DFT results

With DFT (r2SCAN), we obtain for BeAs2 [C2/c] a volume of 18.9 Å³/atom.